DFT results

Q: What does r2SCAN give for RuAgF₆ (P3̄1c) (under an applied pressure of 5 GPa)?
A: The magnetic moment is 0.38 μB per atom.

Q: What does PBEsol give for Cu3Co4Ni5 (Pmm2)?
A: The magnetic moment is 0.77 μB per atom.

Task: estimate the WC result for Ti₂PtAl₃ (P6₃/mmc) (remark: doubtful).
Answer: magnetic moment 0.00 μB per atom

Task: estimate the WC result for MnIr₂Al₃ (P4/mmm) ((110) in-plane biaxial strain of -3.6%).
Answer: magnetic moment 0.24 μB per atom